Computed values

rhombohedral GeSb₂Te₄(0001) on a cubic Rb₂Se(111) substrate | r2SCAN+rVV10 with HSE06 band edges | hole barrier from GeSb₂Te₄ into Rb₂Se 0.00577 eV | electron barrier from Rb₂Se into GeSb₂Te₄ -2.40 eV
trigonal MgCl₂(0001) on a hexagonal LiO(0001) substrate | r2SCAN+rVV10 with HSE06 band edges | hole barrier from MgCl₂ into LiO -4.90 eV | electron barrier from LiO into MgCl₂ -2.26 eV
tetragonal CdAs₂(100) on a tetragonal Sr₄P₂O(101) substrate | r2SCAN+rVV10 with HSE06 band edges | hole barrier from CdAs₂ into Sr₄P₂O -0.0346 eV | electron barrier from Sr₄P₂O into CdAs₂ -1.03 eV
hexagonal K₃P(101̄0) on a cubic InP(110) substrate | r2SCAN+rVV10 with HSE06 band edges | hole barrier from K₃P into InP 1.06 eV | electron barrier from InP into K₃P 0.549 eV
I4/mmm Na2HgO2(001) on P63/mmc WSe2(0001) | r2SCAN+rVV10 with HSE06 band edges | hole barrier from Na₂HgO₂ into WSe₂ 0.197 eV | electron barrier from WSe₂ into Na₂HgO₂ 1.57 eV
cubic ZnSe(110) on an orthorhombic Sr₃P₄(110) substrate, lattice match 2 | r2SCAN+rVV10 with HSE06 band edges | hole barrier from ZnSe into Sr₃P₄ -1.21 eV | electron barrier from Sr₃P₄ into ZnSe -0.365 eV
tetragonal Rb₂HgO₂(001) on an orthorhombic SrSnO₃(010) substrate | r2SCAN+rVV10 with HSE06 band edges | hole barrier from Rb₂HgO₂ into SrSnO₃ -0.952 eV | electron barrier from SrSnO₃ into Rb₂HgO₂ -1.13 eV
zircon-type YVO₄(100) on a rhombohedral KYS₂(0001) substrate | r2SCAN+rVV10 with HSE06 band edges | hole barrier from YVO₄ into KYS₂ -3.81 eV | electron barrier from KYS₂ into YVO₄ -2.61 eV
cubic BaSnO₃(110) on a rhombohedral BiFeO₃(112̄0) substrate | r2SCAN+rVV10 with HSE06 band edges | hole barrier from BaSnO₃ into BiFeO₃ -1.06 eV | electron barrier from BiFeO₃ into BaSnO₃ -1.86 eV
R-3m Bi2Te2S(0001) on R-3m KSmS2(0001) | r2SCAN+rVV10 with HSE06 band edges (remark: 4f levels left out) | hole barrier from Bi₂Te₂S into KSmS₂ -1.17 eV | electron barrier from KSmS₂ into Bi₂Te₂S -4.02 eV
R-3m CuAlO2(01-12) on Fd-3m ZnRh2O4(110) | r2SCAN+rVV10 with HSE06 band edges | hole barrier from CuAlO₂ into ZnRh₂O₄ -0.0754 eV | electron barrier from ZnRh₂O₄ into CuAlO₂ 0.488 eV
hexagonal InN(0001)A on a hexagonal MoTe₂(0001) substrate | r2SCAN+rVV10 with HSE06 band edges | hole barrier from InN into MoTe₂ -0.975 eV | electron barrier from MoTe₂ into InN -1.50 eV
rhombohedral B(101̄1) on a monoclinic Y₂Si₂O₇(010) substrate | r2SCAN+rVV10 with HSE06 band edges | hole barrier from B into Y₂Si₂O₇ 3.95 eV | electron barrier from Y₂Si₂O₇ into B -0.616 eV
rock-salt NiO(100) on a cubic BaZrO₃(100) substrate | r2SCAN+rVV10 with HSE06 band edges | hole barrier from NiO into BaZrO₃ 1.15 eV | electron barrier from BaZrO₃ into NiO 1.10 eV
Fm-3m SrS(100) on Pm-3m BaSnO3(100), fit 2 | r2SCAN+rVV10 with HSE06 band edges | hole barrier from SrS into BaSnO₃ 1.68 eV | electron barrier from BaSnO₃ into SrS 2.51 eV
Pmc21 InGaN2(110) [wurtzite (10-10)] on I4/mmm Bi2O2Se(112) | r2SCAN+rVV10 with HSE06 band edges | hole barrier from InGaN₂ into Bi₂O₂Se -0.115 eV | electron barrier from Bi₂O₂Se into InGaN₂ 0.531 eV
tetragonal Ca₂ZnN₂(001) on a scheelite-type SrZnF₄(001) substrate | r2SCAN+rVV10 with HSE06 band edges | hole barrier from Ca₂ZnN₂ into SrZnF₄ 6.72 eV | electron barrier from SrZnF₄ into Ca₂ZnN₂ 0.658 eV
trigonal MgBe₂N₂(101̄1) on a cubic GaAs(100) substrate | r2SCAN+rVV10 with HSE06 band edges | hole barrier from MgBe₂N₂ into GaAs -1.18 eV | electron barrier from GaAs into MgBe₂N₂ 2.94 eV
trigonal CaZn₂As₂(101̄1) on a tetragonal AlInP₂(001) [zincblende (100)] substrate | r2SCAN+rVV10 with HSE06 band edges | hole barrier from CaZn₂As₂ into AlInP₂ 0.927 eV | electron barrier from AlInP₂ into CaZn₂As₂ -0.0463 eV
I-42d MgSiAs2(001) on C2/m Ga2O3(100) | r2SCAN+rVV10 with HSE06 band edges | hole barrier from MgSiAs₂ into Ga₂O₃ 2.74 eV | electron barrier from Ga₂O₃ into MgSiAs₂ 0.325 eV
orthorhombic Y₃TaO₇(110) on a rhombohedral SnSb₂Te₄(0001) substrate | r2SCAN+rVV10 with HSE06 band edges | hole barrier from Y₃TaO₇ into SnSb₂Te₄ -2.84 eV | electron barrier from SnSb₂Te₄ into Y₃TaO₇ 2.00 eV
orthorhombic GdAlO₃(100) on an orthorhombic K₂SO₄(010) substrate | r2SCAN+rVV10 with HSE06 band edges (remark: 4f levels left out) | hole barrier from GdAlO₃ into K₂SO₄ 1.44 eV | electron barrier from K₂SO₄ into GdAlO₃ 0.695 eV
orthorhombic Gd₃NbO₇(111) on a trigonal Cs₂PtC₂(101̄0) substrate | r2SCAN+rVV10 with HSE06 band edges (remark: 4f levels left out) | hole barrier from Gd₃NbO₇ into Cs₂PtC₂ -1.98 eV | electron barrier from Cs₂PtC₂ into Gd₃NbO₇ 0.763 eV
cubic CdSe(111)A on a rhombohedral Bi₂Te₃(0001) substrate | r2SCAN+rVV10 with HSE06 band edges | hole barrier from CdSe into Bi₂Te₃ 0.246 eV | electron barrier from Bi₂Te₃ into CdSe 1.37 eV